Computed values

Fe7Ni (R-3m)
functional: r²SCAN
volumetric mass density: 8.032 g/cm³
average nearest-neighbour interatomic distance: 2.465 Å
unit-cell parameter a: 4.039 Å
cell parameter along the c axis: 19.74 Å
⟨d⟩ from the Ni site to its 8 NNs: 2.471 Å